CO adsorbates on θ-CuAl<sub>2</sub>(101) with Al/Cu termination, 1.41 nm² of surface per periodic cell by r²SCAN+rVV10//rev-vdW-DF2 (remark: not checked against measurements; the surface itself rearranges) → average E<sub>ads</sub> at 8.5 adsorbates/nm², negative for exothermic adsorption -0.92 eV, average E<sub>ads</sub> at 10.7 adsorbates/nm², negative for exothermic adsorption -0.86 eV, average E<sub>ads</sub> at 12.8 adsorbates/nm², negative for exothermic adsorption -0.78 eV
NO(ads) on Ir(100), 1.19 nm² of surface per periodic cell by RPBE//rev-vdW-DF2 → average E<sub>ads</sub> at 0.8 adsorbates/nm², negative for exothermic adsorption -2.00 eV, average E<sub>ads</sub> at 3.4 adsorbates/nm², negative for exothermic adsorption -2.01 eV, average E<sub>ads</sub> at 5.0 adsorbates/nm², negative for exothermic adsorption -1.95 eV, average E<sub>ads</sub> at 6.7 adsorbates/nm², negative for exothermic adsorption -1.91 eV, average E<sub>ads</sub> at 8.4 adsorbates/nm², negative for exothermic adsorption -1.89 eV, average E<sub>ads</sub> at 10.1 adsorbates/nm², negative for exothermic adsorption -1.83 eV
adsorbate layer of NO on NiAl(100) with Al termination, 1.0 nm² of surface per periodic cell by rev-vdW-DF2 (remark: not checked against measurements; the surface itself rearranges; a forced packing, past saturation) → average E<sub>ads</sub> at 14.1 adsorbates/nm², negative for exothermic adsorption -2.18 eV
AlF(ads) on Rh(100), 1.16 nm² of surface per periodic cell by RPBE//rev-vdW-DF2 (remark: not checked against measurements) → average E<sub>ads</sub> at 12.0 adsorbates/nm², negative for exothermic adsorption -3.15 eV, average E<sub>ads</sub> at 13.8 adsorbates/nm², negative for exothermic adsorption -3.00 eV